First-principles data

(100)-oriented Y2La4O9 surface in C2/m, 13.5 Å thick layer
functional: WC
IP: 3.30 eV